Calculated properties

formula; space group; system; functional; calculated bandgap energy [eV]
Ge₂CO₆; C2, monoclinic; -; MS2; 4.15
PtNi₃Ge₂Si₂; Pm, monoclinic; +3% uniaxial strain along [001], other dimensions held; GGA-PBE; 0.00